Computed values

When an O<sub>N</sub> center (next to 5 Al and 1 Ga) in Ga<sub>2</sub>Al<sub>5</sub>N<sub>7</sub> in #12 (7.14% O) is calculated with WC, the calculated widest gap in the density of states around E<sub>F</sub> is 2.583 eV and the calculated ε(lowest unoccupied) − ε(highest occupied) is 0.000 eV.
We ran HISS on a Vac<sub>S</sub><sup>0</sup> center (next to 1 Bi and 2 Sb) in a sheet of Bi<sub>2</sub>Sb<sub>2</sub>S<sub>3</sub>Te<sub>3</sub> (20-atom cell) (remark: doubtful) and found that its calculated widest gap in the density of states around E<sub>F</sub> is 0.623 eV.
We ran HSE06+D3 on a neutral Se-on-S antisite (site 3 of 5) in Ga8Se3S5 in P3m1 (48-atom cell) and found that its calculated widest gap in the density of states around E<sub>F</sub> is 2.242 eV and its calculated ε(lowest unoccupied) − ε(highest occupied) is 2.242 eV.
We ran HSE06 on Cs<sub>2</sub>PdH<sub>2</sub> in #139 and found that its calculated widest gap in the density of states around E<sub>F</sub> is 1.997 eV and its calculated ε(lowest unoccupied) − ε(highest occupied) is 1.997 eV.
We ran HSE06 on WO<sub>3</sub> in #113 and found that its calculated widest gap in the density of states around E<sub>F</sub> is 2.498 eV and its calculated ε(lowest unoccupied) − ε(highest occupied) is 2.498 eV. In experiments on WO3 (phase not stated), the band gap is 2.7 eV (indirect, approximate).
When a neutral O vacancy (site 2 of 2) in Mg2YBiO6 in R3 (40-atom cell) is calculated with DD-r2SCANH (remark: doubtful), the calculated widest gap in the density of states around E<sub>F</sub> is 2.358 eV.
We ran r2SCANh on CaTiO<sub>3</sub> in #74 and found that its calculated widest gap in the density of states around E<sub>F</sub> is 3.491 eV and its calculated ε(lowest unoccupied) − ε(highest occupied) is 3.491 eV. As measured, CaTiO3 (orthorhombic, Pnma) has a band gap of 3.6 eV.
When a He<sub>i</sub><sup>0</sup> center in Ba<sub>3</sub>SiO<sub>5</sub> in #215 (36-atom cell) is calculated with r2SCAN+rVV10+SOC (remark: doubtful: the cells may differ in a second way, such as a distortion that only some of them made, so their differences needn't come from the stated change), the calculated widest gap in the density of states around E<sub>F</sub> is 3.651 eV and the calculated ε(lowest unoccupied) − ε(highest occupied) is 3.651 eV.
We ran HSE06 on Pt substituting for Ag in AgIF6 in Fm-3m (1 in 4) (remark: doubtful) and found that its calculated widest gap in the density of states around E<sub>F</sub> is 2.208 eV, its net spin magnetic moment per cell is 0.000 μB and its largest local spin magnetic moment μ<sub>spin</sub> is 0.000 μB.
When Sb substituting for Se (site 1 of 2) in Mg3Se2Te in Cc (1 in 16) is calculated with vdW-DF-cx, the calculated widest gap in the density of states around E<sub>F</sub> is 1.362 eV and the calculated ε(lowest unoccupied) − ε(highest occupied) is 0.207 eV.
When a neutral N interstitial in ScAl5N6 in P3m1 (48-atom cell) is calculated with HSE06, the calculated widest gap in the density of states around E<sub>F</sub> is 1.492 eV, the calculated ε(lowest unoccupied) − ε(highest occupied) is 1.394 eV, the net spin magnetic moment per cell is 1 μB and the largest local spin magnetic moment μ<sub>spin</sub> is 0.284 μB.
We ran HSE06 on a Zn<sub>In</sub> center in Mg<sub>2</sub>In<sub>3</sub>GaO<sub>8</sub> in #166 (1 in 12) and found that its calculated widest gap in the density of states around E<sub>F</sub> is 2.780 eV, its net spin magnetic moment per cell is 1 μB and its largest local spin magnetic moment μ<sub>spin</sub> is 0.240 μB.